Simulation summary

According to MACE-MPA-0 (machine-learned potential), Ta5WCo4 (P4/mmm) has a bulk modulus B of 218 GPa.
At the PET-OMAD-S (machine-learned potential) level, ScAuHg (P4/mmm) shows a bulk modulus B of 102 GPa.